## La5ZnPb3 (#193), -1.6% biaxial strain in the (0001) plane
PET-OMAD-S (machine-learned potential) results
volume: 30 Å³ per atom

## Ge2BiSc3Te8 (#6), +1% uniaxial strain along [010]
r²SCAN+rVV10 results
energy relative to the unstrained cell: 0.495 meV/atom
uniaxial stress, positive in tension: 0.581 GPa

## CSe2 (carbon diselenide) (#136)
HSE06+D3 results
volume: 36 Å³ per atom

## Ti3MoCo4 (#166)
GGA-PBEsol results
density of states within about 0.2 eV of the Fermi level: 1.060 states/eV per atom
spin polarisation near the Fermi level: 5.57 %
largest spin moment on one atom: 1.179 μB